Computed values

SevenNet-l3i5 (machine-learned potential) predicts that the (11-20) face of HfLa2MgO6 in R-3 (8.6 Å thin film) (remark: doubtful: the cells may differ in a second way, such as a distortion that only some of them made, so their differences needn't come from the stated change) has an E_surf of 0.96 J m-2.
WC gives ZnCaBa in C2/m (remark: doubtful: it relaxed to a cell whose proportions differ from the given one's by over 8%) a formation enthalpy of -0.06 eV per atom.
SOGGA predicts that ScLu3Ge4 in Cm has a DOS within ~0.4 eV of EF of 0.453 states/eV per atom and an E_mix (ref. ScGe and LuGe, both Cmcm) of 6.653 meV per atom.
DFT (LDA) gives Cl substituting for S (4-fold site) in LaScNiS3 in P21/m (1 in 12) (remark: doubtful: it includes the strain energy of another functional's geometry) a substitutional energy of 0.70 eV.
HSE12 gives the Cu_Ge defect in Zr3GeO8 in I-42m (sublattice concentration 1/4) a calculated largest eigenvalue gap in the neighborhood of the Fermi level of 3.405 eV, a calculated energy of the lowest unoccupied state relative to the highest occupied state of 2.280 eV, a net magnetic moment of the simulation cell (spin only) of 3 μ_B and a maximum local spin moment of 1.119 μ_B.
AM05 gives CuHfSiAs in P4/nmm (remark: doubtful: it includes the strain energy of another functional's geometry) a formation enthalpy of -0.60 eV per atom.
DFT-r2SCAN predicts that CuRhCa3 in P2_1/m has a formation enthalpy of -0.24 eV per atom.
DFT (LDA) gives a neutral S-on-Se antisite in HfZr2S4Se2 in P-3m1 (36-atom cell) a calculated largest eigenvalue gap in the neighborhood of the Fermi level of 0.468 eV and a calculated energy of the lowest unoccupied state relative to the highest occupied state of 0.468 eV.
r2SCAN-L gives MnGe2Cl6 in C2/m a maximum local spin moment of 4.493 μ_B.
DFT-HSE06 predicts that HgP2 in Pna21 has a cell volume per atom of 23.0 Å3/atom.
DFT-HSE06 gives InCuSrSe3 in P2_1/m a calculated minimum vertical band gap of 1.109 eV.
PET-MAD-S 1.6 (machine-learned potential) gives CsNa2H2F in Immm (remark: doubtful: it relaxed to a cell whose proportions differ from the given one's by over 8%) a bulk elastic modulus of 22 GPa.
DFT-PBEsol predicts that the Si_Ga defect in GaInSc6 in P4/mmm (sublattice concentration 1/4) has a substitutional energy of -0.31 eV.
HSEsol predicts that the (11-20) face of SrCsBr3 in R3c (16.7 Å thin film) has an electron affinity of 2.15 eV.
DFT-r2SCAN predicts that the (100) face of InNa4Br5 in I4/m (14.4 Å thin film) has an E_vac − E_VBM of 4.21 eV.
DFT-PBEsol predicts that the V_Hf^{0} defect (site 2 of 3) in a sheet of TiHf3S5Se3 (simulation box of 36 atoms) (remark: doubtful) has an electron affinity of 5.14 eV.
DFT-r2SCAN predicts that the Al_W defect in W in Im-3m (sublattice concentration 1/32) has a substitutional energy of -0.06 eV.
TM predicts that the (100) face of RhRu5 in C2/m (14.1 Å thin film) has a DOS within ~0.2 eV of EF of 1.056 states/eV per atom.
SevenNet-l3i5+D3(BJ) (machine-learned potential) predicts that Y substituting for Sr in Sr2SnO4 in P42/ncm (1 in 8) has a substitutional energy of -0.56 eV.
rVV10 predicts that CrInS3 in Cmc2_1 has a cell volume per atom of 21.1 Å3/atom.
DFT-PBEsol predicts that V2Mg3O8 in R-3m has a formation enthalpy of -2.55 eV per atom.
vdW-DF-C09 predicts that a (100) slab of InAg5Au4 (~7 Å thick, indexed on the ordered crystal's axes, outermost Ag replaced by Pt) (remark: doubtful) has a work function of 5.11 eV.
DFT (LDA) gives SnAl2HgO6 in R-3 (remark: doubtful) a mh* (harmonic average over directions) of 2.463 m_0.
r2SCAN+SOC gives Ga2AgPtSr in P4/nmm a DOS within ~0.2 eV of EF of 0.487 states/eV per atom.
WC predicts that Ga substituting for Ge (site 2 of 3) in Y2Pt3NiGe4 in C222 (1 in 12) (remark: doubtful: it includes the strain energy of another functional's geometry) has a substitutional energy of -0.28 eV.
DFT (LDA) predicts that Al2In3PSb4 in Cm has a calculated energy of the lowest unoccupied state relative to the highest occupied state of 0.015 eV.
WC predicts that La substituting for Sr (site 1 of 2) in Sr3Fe2CoO9 in P-3m1 (1 in 9) (remark: doubtful: it includes the strain energy of another functional's geometry) has a substitutional energy of -2.69 eV.
WC predicts that Zn3Ni2Pd in P4/mmm has a calculated bandgap energy of 0.00 eV.
rVV10 gives an atomically thin sheet of CdI2-type CaI2 in P-3m1 (4L) an electron affinity of 3.15 eV.
DFT-r2SCAN predicts that Al5GaN5As in Cm has a cell volume per atom of 12.2 Å3/atom.
DFT-PBEsol gives Ga5NiIr6 in Immm (remark: without LO-TO splitting) a highest phonon wavenumber at q = 0 (without LO–TO splitting) of 244 cm-1.
DFT-r2SCAN gives Hg2NI in P63/mmc a formation enthalpy of 0.16 eV per atom.